Calculated properties

crystal & case & method & remark & Franck–Condon (vertical) transition level from charge +2 to +3, above E$_v$ of a-InGa$_3$Zn$_2$O$_8$ [eV] & reorganisation energy released in charge state +3 after vertical charge transition from +2 [eV] & mass-weighted atomic displacement on charge capture or emission, ΔQ (+3/+2) [amu^½ Å] \\
\hline
N on O's site near the interface of amorphous HfO2 on amorphous InGa3Zn2O8 & 0.6 Å into the amorphous InGa3Zn2O8 from interface 1, at a site bonded to 1 Ga + 1 Hf + 1 Zn & HSE06 hybrid DFT & one site in one model; the glass itself may hold the carrier; includes a wider rearrangement of the stack; not converged with the cell's size; this method missed its lab check; includes rebonding & 0.43 & 2.04 & 16.0 \\